Simulation summary

Task: estimate the PBE result for Ca9Ag (space group Cmcm).
Answer: formation enthalpy -0.06 eV atom⁻¹

Q: What does r2SCAN give for lithium bismuthate (LiBiO3) (space group #161)?
A: The formation enthalpy is -1.33 eV atom⁻¹.

Q: What does r2SCAN give for CsGeH3 (space group #11)?
A: The formation enthalpy is -0.21 eV atom⁻¹.

Task: estimate the r2SCAN result for YMoB4 (space group Pbam).
Answer: formation enthalpy -0.67 eV atom⁻¹

Q: What does PBE give for MoSi2-type Ti2Zn?
A: The formation enthalpy is -0.16 eV atom⁻¹.

Q: What does r2SCAN give for SrZnSn (space group #187)?
A: The formation enthalpy is -0.58 eV atom⁻¹.

Q: What does r2SCAN give for AgScB4S8 (space group #5)?
A: The formation enthalpy is -0.69 eV atom⁻¹.

Q: What does r²SCAN+U give for vanadium trioxide (V2O3) (space group #60)?
A: The formation enthalpy is -2.47 eV atom⁻¹.
As measured, V2O3 (R-3c) has a formation enthalpy of -290 kcal/mol (298 K).

Task: estimate the PBEsol result for Rb2NaYbF6 (space group #225).
Answer: formation enthalpy -3.13 eV atom⁻¹

Q: What does PBE give for C15 HfZn2 (space group Fd-3m)?
A: The formation enthalpy is -0.22 eV atom⁻¹.

Task: estimate the PBE result for silver orthovanadate (Ag3VO4) (space group #121).
Answer: formation enthalpy -1.08 eV atom⁻¹

Q: What does r²SCAN+rVV10 give for K2AlTaS5 (space group #2)?
A: The formation enthalpy is -1.32 eV atom⁻¹.